- InScN2 in P-4m2: PBE ΘD (elastic) 400.6 K
- SiGe in P-6m2: GFN1-xTB (tight binding) ΘD (elastic) 378.5 K
- In2AlAs3 in P3m1: LDA ΘD (elastic) 279.7 K
- Ga4AlAs5 in R3m: GFN1-xTB (tight binding) ΘD (elastic) 285.5 K